DFT results

scalar-relativistic r2SCAN gives an isolated neutral P–Re atom pair (lowest electronic state found, relative to the separate atoms) (remark: not checked against measurements; lacks spin-orbit coupling, which matters here) an interaction energy (0.9 Å apart) of 193.8 eV, an interaction energy (1 Å apart) of 120.3 eV, an interaction energy (1.1 Å apart) of 75.48 eV, an interaction energy (1.2 Å apart) of 47.79 eV, an interaction energy (1.3 Å apart) of 29.56 eV and an interaction energy (1.4 Å apart) of 17.05 eV.
CCSD(T)//ωB97X-D3(BJ) predicts that the gas-phase ion-pair formation e⁻ + CHBr → CBr⁺ + H⁻ + e⁻ (remark: not checked against measurements; a ground state's spin is unsure; spin-contaminated) has a thermochemical threshold energy at 0 K of 11.28 eV.
r2SCAN ΔSCF on r2SCAN+rVV10 geometries predicts that a Cl atom (bonded to Si; accepting an H bond from O; one of 2 alike) of intact adsorbed SiCl2 on hydroxylated alpha-phase Al<sub>2</sub>O<sub>3</sub> (0001) with 15.3 × 10¹⁴ bridging OH groups per cm² (coverage 0.73 per nm²) (remark: its lab check passed, but had no case like this) has a core-level Cl 2p3/2 binding energy (from the vacuum level of the adsorbate-free surface, calibrated to one measured line) of 203.19 eV.
rev-vdW-DF2 gives MoOCl4 adsorbed on Mo(110), with half a layer of O in threefold hollows (2×1) (coverage 0.89 per nm², reacted: split into MoOCl3 (on Mo and O) and Cl (on Mo), 1 Mo-Cl bond opened) (remark: not checked against measurements; other products may be lower) a reactive adsorption energy from the gas (negative if exothermic) of -3.26 eV.